Cr2ZnC in R-3m by vdW-DF -> N(E) within ~0.2 eV of E_F 1.071 states/eV per atom, average electron speed at the Fermi level 2.235 10⁵ m/s
Ti2MoRh in Fm-3m by GGA-PBEsol -> N(E) within ~0.2 eV of E_F 0.915 states/eV per atom, average electron speed at the Fermi level 3.481 10⁵ m/s
IrCuAl2 in Cmme, -1.6% uniaxial strain along [010] by rMS-RPBEl -> N(E) within ~0.2 eV of E_F 0.084 states/eV per atom
Hf7AlN2 in Fm-3m, on the lattice of Ti7AlN2 by r²SCAN -> N(E) within ~0.2 eV of E_F 0.646 states/eV per atom, Hill shear modulus 135.5 GPa, modulus of elasticity (Hill average) 359.2 GPa, elastic stiffness c11 568.9 GPa, elastic stiffness c12 230.8 GPa, elastic stiffness c44 116.8 GPa
Hf2TaVSi4 in Pmm2 by GGA-PBEsol -> N(E) within ~0.2 eV of E_F 0.506 states/eV per atom
SrMnSi in P4/nmm by HSE -> N(E) within ~0.2 eV of E_F 0.420 states/eV per atom, DOS spin polarization near E_F 0.02 %, largest on-site spin moment 3.542 μB
Mo2Co3Si4 in Imm2, +1.2% biaxial strain in the (001) plane by r²SCAN -> N(E) within ~0.2 eV of E_F 0.736 states/eV per atom, elastic strain energy 4.107 meV atom⁻¹, mean in-plane stress (negative in compression) 4.146 GPa
Zr4TiMg5 in P4/mmm, +2% (001) biaxial strain by TASK -> N(E) within ~0.2 eV of E_F 0.541 states/eV per atom